Calculated properties

Crystal	Space group	Case	Theory	Lattice constant a [Å]	Lattice constant b [Å]	Lattice constant c [Å]	Mean distance from the doped site to its 4 nearest neighbours [Å]	Change in volume per atom [%]
orthorhombic beryllium silicon nitride	Pna2<sub>1</sub>	Re<sub>Si</sub> defect, 1 in 8	HSE06	5.050	5.782	4.657	1.955	2.632